CaAl2Ge2 [P-3m1], r2SCAN structure; LAK (remark: its Fermi surface is small, so slight doping could change this greatly); vF (Fermi-surface average) 3.01 ×10⁵ m/s
diamond-cubic germanium, Siᵢ defect, q = +2, n_def = 1 × 10²⁰ cm⁻³, no scattering by free carriers; r2SCAN + T-matrix and Boltzmann transport (remark: this method missed its lab check on dopants that give free carriers); κ_lat(200 K) 60.7 W m⁻¹ K⁻¹; κ_lat(400 K) 31.7 W m⁻¹ K⁻¹; κ_lat(600 K) 21.8 W m⁻¹ K⁻¹
amorphous indium-zinc oxide (2:1 In:Zn), In atom (neighbours O at 2.07, 2.13, 2.21 and 2.22 Å; nearest metal Zn at 3.24 Å; 2.04 Å from the defect) with the most spin in its sphere at an O vacancy (charge +1; the missing O was bonded to 4 In; nearest metals In at 2.0 Å, In at 2.3 Å, In at 2.4 Å, In at 2.8 Å and Zn at 3.7 Å); DFT-r2SCAN (remark: a learned potential made the glass; the structure isn't a minimum in HSE06; it may ionize in a larger cell; this form is never the stable one in HSE06); s-channel spin population in the atom's projector augmented-wave sphere 0.126 electrons; atomic p spin population (PAW sphere) 0.093 electrons; local d spin magnetization in the PAW sphere 0.001 electrons
a-SiO₂ with a surface OH coverage of 4.1 per nm², phenylphosphonic acid adsorbed, cell footprint 1.45 nm²; HSE06-D3(BJ)//r2SCAN+rVV10 (remark: not checked against measurements; one patch of a glass that a learned potential made; the slab has a lower form); molecular adsorption energy, E(surface + molecule) − E(surface) − E(molecule) -1.85 eV
substrate-free alpha-Al₂O₃ film (R3̄c corundum) with (0001) orientation and 7 layers of cations, indexed on a 4.8 × 4.8 × 13.0 Å cell, 2×2 cell, bare, doped with 1 Y for Al per 78 Å² cell, dopants in the middle layers; one-shot HSE06 on r2SCAN+rVV10 orbitals and geometries (remark: not checked against measurements); solution energy (taking up bixbyite Y2O3 and giving off corundum) 2.642 eV per Y
Ag in place of one Rh atom 0.7 Å below the stepped Rh(211) surface; RPBE on rescaled rev-vdW-DF2 geometries (remark: the same calculation in rev-vdW-DF2 missed its lab check on pure metals); substitutional formation energy E_form (Ag supplied by solid silver, Rh removed to solid rhodium) 0.12 eV; segregation energy relative to the equivalent site 4.5 Å below the surface (negative if this site is favored) -1.05 eV
the aqueous cleavage of the Si-N bond of SiF3-N(SiH3)2 (a cluster model of silicon nitride) by HF2⁻, 3 further explicit waters, etchant at 1 mol/L, an alternative to the lowest path found, associative path; DLPNO-CCSD(T)/CBS//B3LYP-D4 plus ωB97M-V/SMD solvation (remark: this method missed its lab check; rough, as a constrained structure stands in for a saddle; ωB97M-V's Si-N barriers are far below those from measured etch rates); Gibbs energy of activation at 25 °C taken as the largest increase from the reactants or any preceding minimum 43.5 kJ mol⁻¹
amorphous In-Ga-Zn oxide (In:Ga:Zn = 1:3:2), O atom (bonded to 1 In, 2 Ga and 1 Zn at 1.83 to 2.43 Å), defect-free, quenched sample 4; LAK on r2SCAN geometries (remark: such values missed their lab check; a learned potential made the glass); ¹⁷O quadrupole coupling C_Q (eQV_zz/h) -2.82 MHz
β-Ga2O3 [C2/m], Zn on Ga's site, charge -1, on the Ga site with 6 O at 1.94 to 2.07 Å, atom: O with 2 Ga at 1.81 to 1.90 Å and 1 Zn at 2.03 Å, 2.0 Å from the defect; HSE06 ΔSCF on r2SCAN geometries (remark: such values missed their lab check); oxygen 1s core-electron binding energy minus its value at the same site in the defect-free lattice -0.86 eV; O 1s XPS chemical shift vs. the mean of all oxygen sites in the defect-free crystal -1.09 eV
amorphous gallium-zinc oxide (1:1 Ga:Zn), Zn atom (neighbours O at 1.95, 2.05 and 2.15 Å; H at 1.56 Å; nearest metal Ga at 3.05 Å; 1.56 Å from the defect) at an O vacancy holding two H (charge 0; as two H on metals; the missing O was bonded to 2 Ga and 2 Zn; nearest metals Ga at 1.9 Å, Zn at 2.3 Å, Zn at 2.7 Å, Zn at 3.0 Å and Ga at 3.0 Å); DFT-r2SCAN (remark: not checked against measurements; a learned potential made the glass; with the core hole its sign may differ); initial-state Zn 1s core-level shift (CLS) from the mean Zn binding energy in the defect-free film 0.17 eV; initial-state Zn 1s core-level shift (CLS) from the same atom's binding energy in the pristine structure -0.12 eV
two-atom system of uncharged Mn and La in free space, lowest state found, impact parameter b = 0, vs. Ecm; scalar-relativistic CCSD(T) (remark: not checked against measurements; less sure, as one determinant describes the pair poorly); minimum internuclear distance at a collision energy of 1 eV 1.921 Å; minimum internuclear distance at a collision energy of 3 eV 1.744 Å
gaseous Si(iBu)Cl2⁻, singlet, anion of: dichloro(isobutyl)silicon; ωB97X-D3(BJ); ZPE 3.401 eV
a-InGaZnO₄, O atom (bonded to 3 In and 1 Zn; 3.75 Å from the defect) at interstitial H (charge +1; as a hydroxyl; nearest metals In at 2.5 Å, Ga at 2.6 Å, Ga at 2.7 Å, Zn at 2.7 Å and In at 3.0 Å); LAK on r2SCAN geometries (remark: such values missed their lab check; a learned potential made the glass); ¹⁷O quadrupole coupling C_Q (eQV_zz/h) 1.89 MHz
surface reaction CH₃CHCH* → CH₃CCH* + H* on the Al-terminated γ-TiAl(110) surface; r2SCAN+rVV10//rev-vdW-DF2 (remark: not checked against measurements; the slab's lower magnetic state isn't used); reaction energy with each species adsorbed separately -0.70 eV
F⁻-induced Ge–Si bond scission in the SiGe model cluster GeH(OH)₂-SiH₃ in water, 3 additional explicit water molecules, 1 M etchant, associative mechanism; DLPNO-CCSD(T)/CBS//B3LYP-D4 plus ωB97M-V/SMD solvation (remark: this method missed its lab check); Gibbs energy change ΔG for forming the prereaction complex from the separated reactants at 25 °C 27.1 kJ mol⁻¹; relative Gibbs energy of TS1 (Ge-F formation, 25 °C, separated reactants taken as zero) 51.3 kJ mol⁻¹; free energy of intermediate 1 (adduct) at 25 °C with respect to the separated reactants 43.1 kJ mol⁻¹; G(TS2) − G(separated reactants) for the Ge–Si bond-breaking step at 25 °C 143.1 kJ mol⁻¹; second-intermediate free energy referenced to the free reactants (bond broken, entering group bonded to the centre, 25 °C) 133.3 kJ mol⁻¹; Gibbs free energy of TS3 (H transfer) relative to the separated reactants at 25 °C 138.1 kJ mol⁻¹
intermediate minimum on the potential energy surface for the gas-phase ligand exchange Ni(CH₂CHCH₂)₂ + AlCl₃ → Ni(CH₂CHCH₂)Cl + Al(CH₂CHCH₂)Cl₂, spin singlet, original and newly formed bonds coexisting; ωB97X-D3(BJ); S − ΣS(free reactants) at 298 K, 1 bar -163.0 J/(mol K); net Hirshfeld charge on the first reactant moiety 0.23 e
dissociative electron attachment to gas-phase YI₂(OH) producing YI₂⁻ and OH; PBE0-D3(BJ)//ωB97X-D3(BJ) (remark: not checked against measurements); 0 K thermochemical threshold energy 3.89 eV
Mg/Zr co-substituted wurtzite GaN with cation-site fractions of 12.5% Mg and 12.5% Zr, fully relaxed, single Ga₃₆Mg₆Zr₆N₄₈ SQS; r2SCAN+rVV10 (remark: not checked against measurements); longitudinal wave velocity along the c axis at constant electric displacement 7.21 km/s
amorphous SiN:H network in which H makes up 20% of the atoms (Si₄₄N₆₂H₂₆ cell), reaction Si-H + H2O → Si-OH + H2 of one molecule with one Si-H bond, at one 1.47 Å bond picked as typical, with the attacked Si bonded to 1 H and 3 N, and the leaving H to 1 Si, before the molecule comes; r2SCAN+rVV10 (remark: the glass is a bond-switching model); partial charge of the attacked silicon from Bader analysis 2.98 e; q_Bader(leaving H) -0.66 e
gaseous Si(O)HMe⁺, doublet, cation of: hydrido(methyl)oxosilicon; ωB97X-D3(BJ) (remark: the ion is at best metastable); charge on the Si atom from Hirshfeld population analysis (HPA) 0.82 e; charge on the O atom from Hirshfeld population analysis (HPA) -0.06 e; Hirshfeld charge on the terminal H atom bonded to the central Si 0.04 e; Hirshfeld charge of the methyl ligand 0.19 e; Hirshfeld atomic spin population of silicon 0.05; Hirshfeld atomic spin population of oxygen 0.88
Gd-doped tetragonal (P42/nmc) Hf₀.₅Zr₀.₅O₂ with Gd on 12.5% of cation sites and compensating vacancies on 3.12% of O sites, on a (111) polar-phase template at -2% epitaxial strain, in its own energetically favored orientation, one Hf₁₄Zr₁₄Gd₄O₆₂ quasirandom configuration; DFT-r2SCAN (remark: not checked against measurements; the tetragonal cell is distorted, and is tetragonal only on average; nearer to cubic than to tetragonal); min(apc, bpc, cpc) 5.111 Å; pseudocubic lattice parameter bpc, with apc ≤ bpc ≤ cpc 5.137 Å; pseudocubic long-axis length 5.150 Å
CrF(g) + e⁻ → Cr(g) + F⁻(g); ωB97M-V//ωB97X-D3(BJ) (remark: not checked against measurements); 0 K thermochemical threshold energy 1.63 eV
transition state in the aqueous cleavage of the Ge-H bond of Ge(GeH3)2(SiH3)-H (a cluster model of SiGe) by F⁻, 3 further explicit waters, etchant at 1 mol/L, direct path with no adduct; at this point: Ge-F forms, Ge-H breaks and H transfer; ωB97M-V/SMD//B3LYP-D4; Wiberg bond index of the Ge–H bond to the leaving group 0.18; IAO net charge q(Ge) of the central atom 0.38 e; IAO atomic charge on the departing H atom -0.25 e; Wiberg index for the partially formed Ge-F bond 0.46
alpha-Al2O3 [R-3c], Cl on O's site next to N on O's site, charge 0, atom: Cl with 4 Al at 2.10 to 2.28 Å, 1 N at 2.67 Å and 5 O at 2.69 to 2.73 Å, part of the defect; HSE06 ΔSCF on r2SCAN geometries (remark: such values missed their lab check, which had only other elements); Cl 2p binding energy minus that of chlorine substituting for oxygen in charge state +1 -0.70 eV